Computed values

Calculations on a (001) thin film of intermetallic InSn<sub>2</sub> (≈7 Å thick, Sn → Pb substitution at the outermost Sn sites) with sX-LDA (remark: doubtful) yield an electronic density of states near the Fermi level (within about 0.2 eV) of 0.593 states/eV per atom.

Calculations on the (11-20) trigonal intermetallic FeCo<sub>5</sub>Pd<sub>2</sub> surface (P3m1) (film thickness 3.8 Å) with HSE12 yield a calculated energy band gap of 0.00 eV.